Calculated properties

Q: What does DFT (r2SCAN) give for a self-trapped hole (STH) in akimotoite (MgSiO3) [R-3, no. 148]?
A: The polaron self-trapping energy is 0.93 eV, the level energy relative to the VBM (E − E_VBM) is 2.39 eV, the lattice distortion energy is 1.46 eV and the activation energy for hopping is 0.29 eV.

Q: What does DFT (r2SCAN) give for a (0001)-oriented BiSc2Se surface [R-3m, no. 166] (terminated by a half-occupied layer of Se over Sc)?
A: The outward displacement of the outermost Se atoms relative to the slab centre is -0.10 angstrom.

Q: What does PBE0 give for an yttrium–aluminum defect pair (Y_Hf–Al_Hf) in ZrHfO4 [Pc, no. 7] (compositionally ordered alloy) (remark: the host may rearrange around Al_Hf–Y_Hf(0))?
A: The pair binding energy for (Al_Hf–Y_Hf)⁰ from Al_Hf⁰ + Y_Hf⁰ (positive means attraction) is 1.34 eV.

Task: estimate the hybrid DFT (HSE06) result for a (121)-oriented Ba3Si2B6O16 surface [P-1, no. 2] (terminated by O over O and SiB2O5, from the bulk band edges).
Answer: CBM depth below vacuum 0.24 eV

Q: What does DFT (r2SCAN) give for Sn_i migration in ordered zinc-blende SiGe [F-43m, no. 216] (neutral charge state)?
A: The E_m (3D) is 1.19 eV.

Task: estimate the DFT (r2SCAN) result for the (001) surface of Ca2Fe7O11 [C2/m] (ending in half a plane of O over Fe and O).
Answer: local magnetic moment of the topmost Fe atoms 3.42 Bohr magnetons

Q: What does r2SCAN with HSE06 band edges give for interstitial S in ZnS [P3m1]?
A: The (2+/1+) level relative to the valence band maximum is 0.17 eV, the (2+/1+) level's depth below the conduction band minimum is 3.21 eV, the (1+/0) level relative to the valence band maximum is 0.69 eV, the (1+/0) level's depth below the conduction band minimum is 2.69 eV, the (0/2-) level relative to the valence band maximum is 3.06 eV and the (0/2-) level's depth below the conduction band minimum is 0.32 eV.

Q: What does hybrid DFT (HSE06) give for a (310)-oriented Sr2CuP2O8 surface [C2/m, no. 12] (terminated by 2 O over O, from the bulk band edges)?
A: The CBM depth below vacuum is 3.90 eV.

Task: estimate the r2SCAN with HSE06 band edges result for oxygen on the fluorine site (O_F) in ZrPO4F [C2/c, no. 15] (at the chemical potential limit most favorable to the defect) (remark: further charges may be stable).
Answer: formation energy at the VBM for charge state 0 1.69 eV and formation energy at the VBM for charge state -1 3.19 eV

Q: What does r2SCAN+U give for the (010) surface of VO2 [Pca21] (ending in O over V, O and O, from the bulk band edges)?
A: The CBM depth below vacuum is 6.09 eV.

Task: estimate the r2SCAN+rVV10 result for the (010) surface of Bi4InS7 [Cm] (ending in Bi4InS7 over Bi4InS7).
Answer: outward displacement of the outermost In atoms relative to the slab centre -0.35 angstrom

Q: What does DFT (r2SCAN) give for a neutral missing iron atom (v_Fe) in η-Fe3Nb3N (16c site (0, 0, 0), under Fe-rich conditions)?
A: The ΔE_f is 2.25 eV.

Q: What does DFT (r2SCAN) give for a (112)-oriented Co3Rb2S4 surface [Ibam, no. 72] (terminated by S over Rb, from the bulk band edges)?
A: The ionization potential (IP) is 4.41 eV.

Task: estimate the r2SCAN with HSE06 band edges result for Cl on O's site in BaTi4O9 [Pmmn] (site 4e at 0.25 0.6 0.94) (remark: further charges may be stable).
Answer: (1+/0) level relative to the valence band maximum 3.83 eV and (1+/0) level's depth below the conduction band minimum 0.60 eV

Q: What does r2SCAN+rVV10 give for a random alloy of Pt0.619Ir0.381S2 [P-3m1]?
A: The alloy formation energy relative to the end members is -5.7 meV per atom, the enthalpic interaction parameter is -0.073 eV per shared site, the net spin magnetic moment per atom is 0.00 Bohr magnetons per atom, the ρ is 8.16 g/cm^3 and the relative volume of mixing ΔV_mix/V_Vegard is -3.2 %.

Task: estimate the DFT (r2SCAN) result for a dilute oxygen atom occupying a boron lattice site (O_B) in V2B3 [Cmcm, no. 63] (remark: with a chemical potential of -0.4 eV for the replaced atom).
Answer: heat of solution with respect to the pure elemental solute -0.32 eV

Q: What does r2SCAN+rVV10 give for a (001)-oriented SnIn2Se4 surface [C2/m, no. 12] (terminated by a half-occupied layer of SnSe2 over In)?
A: The WF is 4.95 eV.

Task: estimate the DD-RSH-CAM result for a nickel atom occupying a copper lattice site (Ni_Cu) in Cu2BaSe2 [Pnma, no. 62] (Wyckoff position 4c at (0.08, 0.25, 0.46)).
Answer: (1+/0) level relative to the valence band maximum 0.89 eV and (1+/0) level's depth below the conduction band minimum 1.21 eV

Q: What does hybrid DFT (HSE06) give for the (021) surface of BaRh2Si9 [C2/c] (ending in Si over BaRh, from the bulk band edges)?
A: The CBM depth below vacuum is 3.76 eV.

Q: What does DD-RSH-CAM give for an antimony atom occupying a tin lattice site (Sb_Sn) in SnBaSi3O9 [P-6c2, no. 188]?
A: The (1+/1-) level relative to the valence band maximum is 6.56 eV and the (1+/1-) level's depth below the conduction band minimum is 1.76 eV.

Task: estimate the r2SCAN with HSE06 band edges result for a chromium atom occupying a zirconium lattice site (Cr_Zr) in Sr7ZrB6O18 [R-3, no. 148].
Answer: number of unpaired electrons in the +2 charge state 0.00, number of unpaired electrons in the +1 charge state 1, number of unpaired electrons in the 0 charge state 2, number of unpaired electrons in the -1 charge state 3 and number of unpaired electrons in the -2 charge state 4

Q: What does DFT (r2SCAN) give for the (001) surface of NbCo2B [P21/c] (ending in Nb over B)?
A: The half the trace of the surface stress tensor (tensile positive) is 3.1 N/m.

Q: What does hybrid DFT (HSE06) give for a (100)-oriented orthorhombic PbSrO3 surface (terminated by 2 O over SrO, from the bulk band edges)?
A: The ionization potential (IP) is 7.15 eV.

Task: estimate the r2SCAN with HSE06 band edges result for a phosphorus atom occupying a nitrogen lattice site (P_N) in zinc-blende GaN [F-43m, no. 216].
Answer: zero-phonon transition energy for electron capture by the q = +1 defect 2.34 eV, d_FC (electron capture, initial charge state +1) 0.28 eV, mean phonon energy ħω for electron capture at q = +1 61 meV, Huang–Rhys factor (lower bound) for electron capture in the +1 charge state 4.6, classical barrier height E_b for radiationless electron capture at defect charge +1 3.71 eV and peak emission energy E_em for electron capture at charge +1 (if radiative) 2.05 eV

Q: What does r2SCAN+rVV10 give for a (110)-oriented Ga2TeSe4 surface [I4/m, no. 87] (terminated by a half-occupied layer of Te over Se)?
A: The surface energy per unit area is 0.37 J m⁻².

Q: What does DFT (r2SCAN) give for the (101) surface of Cu2CdGeSe2S2 [C2] (ending in CuS over CdGeSe2)?
A: The half the trace of the surface stress tensor (tensile positive) is 0.2 N/m.

Q: What does r2SCAN+rVV10 with HSE06 band edges give for a magnesium atom occupying an indium lattice site (Mg_In) in InAgTeSe [Cc, no. 9]?
A: The (0/1-) level relative to the valence band maximum is 0.04 eV and the (0/1-) level's depth below the conduction band minimum is 0.88 eV.

Task: estimate the hybrid DFT (HSE06) result for the (100) surface of Gd3CI3 [P21/m] (ending in 2 I over Gd, from the bulk band edges).
Answer: ionization potential (IP) 3.20 eV

Q: What does r2SCAN with HSE06 band edges give for carbon on the aluminum site (C_Al) in Al3BC3 [P63cm, no. 185] (Wyckoff position 4b at (1/3, 2/3, 0.03), growth conditions that minimize the defect formation energy)?
A: The ΔH_f (E_F = E_VBM + E_g/2) is 4.63 eV.

Task: estimate the r2SCAN with HSE06 band edges result for Cl on O's site in Pb4O(BO3)(PO4) [P21/c] (site 4e at 0.21 0.72 0.16) (remark: further charges may be stable).
Answer: E_ZPL (hole capture, initial charge -1) 2.40 eV, reorganization energy for hole capture by the q = -1 defect 0.72 eV, average phonon energy ⟨ħω⟩ for hole trapping at a defect of charge -1 38 meV, classical hole capture barrier (q = -1) 0.99 eV, peak photon energy emitted if hole capture by the -1 charge state is radiative 1.69 eV and emission FWHM at 300 K for hole capture in charge state -1 0.49 eV

Q: What does DFT (r2SCAN) give for a (101)-oriented Zr4N3 surface [I4/mmm, no. 139] (terminated by a half-occupied layer of Zr over ZrN)?
A: The outward displacement of the outermost Zr atoms relative to the slab centre is -0.11 angstrom.

Task: estimate the r2SCAN+rVV10 with HSE06 band edges result for N on Se's site in Rb2CuTaSe4 [Fddd] (remark: further charges may be stable).
Answer: zero-phonon transition energy for electron capture by the q = 0 defect 1.67 eV, d_FC (electron capture, initial charge state 0) 0.32 eV, mean phonon energy ħω for electron capture at q = 0 36 meV, classical barrier height E_b for radiationless electron capture at defect charge 0 1.44 eV, peak emission energy E_em for electron capture at charge 0 (if radiative) 1.35 eV and PL FWHM (300 K, electron capture, initial charge 0) 0.32 eV